Simulation summary

Formula, Symmetry, Functional, Result
LaCuAsP, "I4/mmm, No. 139", DFT (r2SCAN), n(La 5d) per atom summed over filled states 2.1; n(La 4f) per atom summed over filled states 0.2; normalized first moment of the occupied La 4f projected density of states about EF -1.76 eV; n(Cu 3d) per atom summed over filled states 9.7; normalized first moment of the occupied Cu 3d projected density of states about EF -3.13 eV; n(As 4s) per atom summed over filled states 1.6
Cs2NaCoH6, "P-3m1, No. 164", DFT (r2SCAN), n(Cs 5p) per atom summed over filled states 6.0; VBM-referenced center of mass of the occupied Cs 5p partial DOS -8.73 eV; n(Co 3d) per atom summed over filled states 7.9; VBM-referenced center of mass of the occupied Co 3d partial DOS -0.60 eV; n(H 1s) per atom summed over filled states 1.4; VBM-referenced center of mass of the occupied H 1s partial DOS -2.43 eV
CsC10, Im-3, DFT (r2SCAN), n(Cs 5p) per atom summed over filled states 6.0; VBM-referenced center of mass of the occupied Cs 5p partial DOS -9.92 eV; n(C 2p) per atom summed over filled states 2.9; VBM-referenced center of mass of the occupied C 2p partial DOS -6.81 eV
Mg2In3Sn, "Fmmm, No. 69", DFT (r2SCAN), n(In 5s) per atom summed over filled states 1.4; normalized first moment of the occupied In 5s projected density of states about EF -5.19 eV; n(In 5p) per atom summed over filled states 2.2; normalized first moment of the occupied In 5p projected density of states about EF -3.18 eV; n(Sn 5s) per atom summed over filled states 1.6; normalized first moment of the occupied Sn 5s projected density of states about EF -7.07 eV
Cs2SiSe2S, "C2/m, No. 12", r²SCAN+rVV10, n(Cs 5p) per atom summed over filled states 6.0; VBM-referenced center of mass of the occupied Cs 5p partial DOS -7.78 eV; n(Si 3p) per atom summed over filled states 2.2; n(Se 4p) per atom summed over filled states 4.9; VBM-referenced center of mass of the occupied Se 4p partial DOS -1.13 eV; n(S 3p) per atom summed over filled states 4.7
Ga2Al5, R-3m, DFT (r2SCAN), n(Ga 4s) per atom summed over filled states 1.2; normalized first moment of the occupied Ga 4s projected density of states about EF -5.37 eV; n(Ga 4p) per atom summed over filled states 2.0; normalized first moment of the occupied Ga 4p projected density of states about EF -4.55 eV; n(Al 3p) per atom summed over filled states 1.9; normalized first moment of the occupied Al 3p projected density of states about EF -4.57 eV
Cs3TlU2Te6, "C2/m, No. 12", r²SCAN+rVV10, n(Cs 5p) per atom summed over filled states 6.0; normalized first moment of the occupied Cs 5p projected density of states about EF -9.12 eV; n(Tl 6s) per atom summed over filled states 1.9; normalized first moment of the occupied Tl 6s projected density of states about EF -4.43 eV; n(Tl 6p) per atom summed over filled states 1.2; n(U 6d) per atom summed over filled states 2.4
Sc3Pt2Ga9, "Immm, No. 71", DFT (r2SCAN), n(Ga 4p) per atom summed over filled states 2.3; normalized first moment of the occupied Ga 4p projected density of states about EF -3.95 eV
CaRhGe3, "I4mm, No. 107", DFT (r2SCAN), n(Rh 4d) per atom summed over filled states 8.5; normalized first moment of the occupied Rh 4d projected density of states about EF -2.99 eV; n(Ge 4s) per atom summed over filled states 1.5; normalized first moment of the occupied Ge 4s projected density of states about EF -8.44 eV; n(Ge 4p) per atom summed over filled states 2.8; normalized first moment of the occupied Ge 4p projected density of states about EF -3.38 eV
Cu2AuGaSe4, "I-42m, No. 121", DFT (r2SCAN), n(Ga 4p) per atom summed over filled states 1.7; n(Se 4p) per atom summed over filled states 4.6; normalized first moment of the occupied Se 4p projected density of states about EF -3.38 eV
CaPd2In, "P6_3/mmc, No. 194", DFT (r2SCAN), n(Pd 4d) per atom summed over filled states 9.5; normalized first moment of the occupied Pd 4d projected density of states about EF -2.90 eV; n(In 5s) per atom summed over filled states 1.4; normalized first moment of the occupied In 5s projected density of states about EF -5.74 eV; n(In 5p) per atom summed over filled states 2.2; normalized first moment of the occupied In 5p projected density of states about EF -2.78 eV
Pd5CdAl4, P4/mmm, DFT (r2SCAN), n(Pd 4d) per atom summed over filled states 9.4; normalized first moment of the occupied Pd 4d projected density of states about EF -3.90 eV; n(Cd 4d) per atom summed over filled states 10; normalized first moment of the occupied Cd 4d projected density of states about EF -9.26 eV; n(Al 3p) per atom summed over filled states 2.2; normalized first moment of the occupied Al 3p projected density of states about EF -4.26 eV